We ran r2SCAN+rVV10 on Fe1 Ge1 O1 Se1 in Pca2_1, No. 29 (remark: has imaginary modes; may be too low, without LO-TO splitting) and found that its highest phonon frequency is 537 cm-1.

We ran DFT-r2SCAN on Al5 Cu1 Se8 in F-43m, No. 216 and found that its highest phonon frequency is 393 cm-1, its highest longitudinal phonon frequency at gamma is 393 cm-1, its mean phonon frequency is 195 cm-1, its Debye temperature of the mean phonon frequency is 375 K, its widest phonon gap is 14 cm-1 and its zero point energy is 36.3 meV/atom.

We ran DFT-r2SCAN on H6 K2 N3 Na1 in P4_2/m, No. 84 and found that its highest phonon frequency is 3456 cm-1, its mean phonon frequency is 887 cm-1, its Debye temperature of the mean phonon frequency is 1701 K, its widest phonon gap is 1779 cm-1, its zero point energy is 164.9 meV/atom and its isochoric specific heat at 298 K is 1.30 J/(g K).

When O24 P6 Sb1 Ta3 in R3, No. 146 is calculated with DFT-r2SCAN, the highest phonon frequency is 1250 cm-1, the mean phonon frequency is 492 cm-1, the Debye temperature of the mean phonon frequency is 944 K, the widest phonon gap is 259 cm-1, the zero point energy is 91.5 meV/atom and the isochoric specific heat at 298 K is 0.446 J/(g K).